Q: What does DFT-HSE06 give for Se substituting for O (next to 1 Si) in Ba3SiO5 (I4/mcm) (1 in 20)?
A: The calculated widest gap near the Fermi level is 4.993 eV and the calculated gap between filled and empty levels is 4.993 eV.

Q: What does DFT-r2SCAN give for the (100) surface plane of Y-Sc-Cu compound YScCu (P4/nmm, no. 129) (11.1 Å thick layer)?
A: The work function is 2.9 eV.

Q: What does DFT-r2SCAN give for the (100) surface plane of W-Fe-Ni compound WFe<sub>2</sub>Ni (I-4m2, no. 119) (5.4 Å thick layer)?
A: The density of states within about 0.2 eV of the Fermi level is 0.818 states/eV per atom, the spin polarisation near the Fermi level is -46.90 % and the largest spin moment on one atom is 3.082 μB.

Q: What does DFT-HSE06 give for the lithium calcium yttrium sulfide Li<sub>2</sub>CaY<sub>3</sub>S<sub>6</sub> (C2/m, no. 12)?
A: The calculated band gap is 0.0 eV.